- orthorhombic GeSc2Se2Te2 (Imm2): DFT-LDA volume 24.5 Å³ per atom